Calculated properties

- BaCo2O3 (space group No. 10): r²SCAN density of states within about 0.4 eV of the Fermi level 0.397 states/eV per atom, spin polarisation near the Fermi level -52.86 %, largest spin moment on one atom 0.965 μB
- YPd5Te (space group No. 123), Gd substituting for Y, 1 in 4: LDA density of states within about 0.4 eV of the Fermi level 0.363 states/eV per atom, spin polarisation near the Fermi level -0.18 %, net spin moment of the cell 7.039 μB, largest spin moment on one atom 6.931 μB
- 1T-TiSe2 (space group P-3m1), Y substituting for Ti, 1 in 9: SOGGA density of states within about 0.4 eV of the Fermi level 0.294 states/eV per atom
- Heusler TiCu2Al, Re substituting for Ti, 1 in 8: LDA density of states within about 0.4 eV of the Fermi level 0.565 states/eV per atom
- TiMo7 (space group P4/mmm), neutral Mo-on-Ti antisite, 32-atom cell: HISS density of states within about 0.4 eV of the Fermi level 0.386 states/eV per atom
- CaMg2Rh (space group No. 62), neutral Mg-on-Ca antisite defect, 32-atom cell: PBEsol density of states within about 0.4 eV of the Fermi level 0.477 states/eV per atom
- Ti2SbS (space group R3m): HSE12 density of states within about 0.4 eV of the Fermi level 0.449 states/eV per atom
- Ti4Cu3O12 (space group Im-3), W substituting for Ti, 1 in 8: SOGGA11 density of states within about 0.4 eV of the Fermi level 0.377 states/eV per atom
- Sr2PtPd3Ga4 (space group P-4m2), neutral Pt-on-Ga antisite (site 1 of 3), 30-atom cell: OFR2 density of states within about 0.4 eV of the Fermi level 0.487 states/eV per atom
- Mg2LaPd (space group No. 63): PBEsol+SOC density of states within about 0.4 eV of the Fermi level 0.580 states/eV per atom
- diplatinum silicide (space group No. 157), Pb substituting for Si (9-fold site), 1 in 9: HSE06 density of states within about 0.4 eV of the Fermi level 0.141 states/eV per atom
- Y4C2Te (space group P21/m), neutral Te vacancy, 28-atom cell: HSE06 density of states within about 0.4 eV of the Fermi level 0.428 states/eV per atom
- Ca2Cu4SiGe (space group No. 164), Zn substituting for Cu (next to 3 Cu and 3 Si), 1 in 16: r2SCAN+SOC density of states within about 0.4 eV of the Fermi level 0.345 states/eV per atom
- Hf2Zr2TaS10 (space group No. 164), neutral interstitial H atom, 45-atom cell: HSE06+D3(BJ) density of states within about 0.4 eV of the Fermi level 0.257 states/eV per atom
- PtPd3Sb (space group C2/m): BEEF-vdW density of states within about 0.4 eV of the Fermi level 0.604 states/eV per atom
- BaSrCoWO6 (space group F-43m), neutral W vacancy, 40-atom cell: PBEsol (remark: not the ground state) density of states within about 0.4 eV of the Fermi level 0.302 states/eV per atom, spin polarisation near the Fermi level -85.25 %, net spin moment of the cell 12.01 μB, largest spin moment on one atom 2.757 μB
- Ta3W2Mo (space group P4/mmm): N12 density of states within about 0.4 eV of the Fermi level 0.765 states/eV per atom
- CaCuIn4 (space group No. 11), neutral missing Cu atom, 24-atom cell: HSE06 density of states within about 0.4 eV of the Fermi level 0.275 states/eV per atom
- Sr8Pd12Cu4SnSb15 (space group No. 44): HSE06 density of states within about 0.4 eV of the Fermi level 0.330 states/eV per atom
- La2PtZn3Ga4 (space group No. 115), neutral Ga interstitial, 30-atom cell: rev-vdW-DF2 density of states within about 0.4 eV of the Fermi level 0.342 states/eV per atom
- Mg4Ta3MnN8 (space group No. 166), P substituting for N (next to 3 Mg and 3 Ta), 1 in 16: MS1 density of states within about 0.4 eV of the Fermi level 0.252 states/eV per atom, spin polarisation near the Fermi level -26.09 %, net spin moment of the cell 2.574 μB, largest spin moment on one atom 1.613 μB
- La4Si3 (space group No. 220), Ca substituting for La, 3.12% Ca: r²SCAN density of states within about 0.4 eV of the Fermi level 0.519 states/eV per atom
- LaRuCo2 (space group No. 160): PBEsol density of states within about 0.4 eV of the Fermi level 1.072 states/eV per atom, spin polarisation near the Fermi level -30.18 %, largest spin moment on one atom 1.138 μB
- TaTiMo2Al12 (space group I4/mmm): PBEsol density of states within about 0.4 eV of the Fermi level 0.388 states/eV per atom
- Ta5VSn2 (space group P-4m2), Mo substituting for V, 1 in 4: PBEsol density of states within about 0.4 eV of the Fermi level 1.030 states/eV per atom
- La3IrNi2Sn3 (space group No. 157): vdW-DF2 density of states within about 0.4 eV of the Fermi level 0.521 states/eV per atom
- hexagonal Ti3Sn, Al substituting for Sn, 1 in 6: LDA density of states within about 0.4 eV of the Fermi level 1.218 states/eV per atom
- Ca4Mg2CoRh3 (space group No. 5): HSE06 density of states within about 0.4 eV of the Fermi level 0.356 states/eV per atom, spin polarisation near the Fermi level -2.01 %, largest spin moment on one atom 2.019 μB
- HfMoFe4 (space group No. 216), Ti substituting for Hf, 1 in 4: optB88-vdW density of states within about 0.4 eV of the Fermi level 1.502 states/eV per atom, spin polarisation near the Fermi level -0.10 %, net spin moment of the cell 22.42 μB, largest spin moment on one atom 1.635 μB
- SnSi5 (space group Cmc21), neutral Sn interstitial, 36-atom cell: r²SCAN density of states within about 0.4 eV of the Fermi level 0.173 states/eV per atom
- Ga4NAs3 (space group No. 38), neutral missing N atom, 32-atom cell: r²SCAN density of states within about 0.4 eV of the Fermi level 0.125 states/eV per atom
- Mg9LaRh3 (space group P-1): HSE06 density of states within about 0.4 eV of the Fermi level 0.491 states/eV per atom